First-principles data

| Crystal | Symmetry | System | Method | Cleavage energy E_cl [J/m^2] |
|---|---|---|---|---|
| monoclinic Bi₃SbTe₆ | Cm | nanosheet, 2L | PET-OMAD-S+D3(BJ) (machine-learned potential) | 0.74 |
| tetragonal SnCuO₂ | P4mm | nanosheet, 1L nanosheet | PBE+D3(BJ) | 0.36 |
| monoclinic Ga₄N₃Cl₃ | Cm | nanosheet, 1L nanosheet | PBE+D3(BJ) | 0.24 |
| rhombohedral Sb₂Se₂Te | R3m | nanosheet, 2L | PET-MAD-S 1.6+D3(BJ) (machine-learned potential) | 0.38 |